Simulation summary

Formula & Symmetry & Method & Remark & ΔE$_{mix}$ vs. Pnma HgO and Pnma CdO [meV per atom] \\
\hline
cadmium mercury oxide (Cd$_3$HgO$_4$) & Pmmm, orthorhombic & rev-vdW-DF2 & doubtful: two programs disagree under rev-vdW-DF2 & 33.18 \\